Calculated properties

Pd substituted for a single top-layer Si atom at the Si/Ti-terminated (131) face of C54-structured TiSi₂, unit cell with a < b < c by rev-vdW-DF2 -> Pd height above the topmost atoms of the clean surface 0.31 Å, Pd offset from the lattice site 0.31 Å, shortest Pd–Si distance 2.57 Å, shortest Pd–Ti distance 2.65 Å, q_Bader(Pd) -0.78 e, maximum relaxation distance of any host atom 0.14 Å